First-principles data

| Compound | Space group | Functional | Result |
|---|---|---|---|
| monoclinic Cu3MnSe2S2 | C2 | DFT (r2SCAN) | √⟨u²⟩ per Cartesian component for Cu at 298 K 0.139 angstrom; √⟨u²⟩ per Cartesian component for Mn at 298 K 0.125 angstrom; √⟨u²⟩ per Cartesian component for Se at 298 K 0.123 angstrom; √⟨u²⟩ per Cartesian component for S at 298 K 0.125 angstrom |
| tetragonal In2TeS2 | I4_1md | r2SCAN+rVV10 | √⟨u²⟩ per Cartesian component for In at 298 K 0.140 angstrom; √⟨u²⟩ per Cartesian component for Te at 298 K 0.173 angstrom; √⟨u²⟩ per Cartesian component for S at 298 K 0.135 angstrom |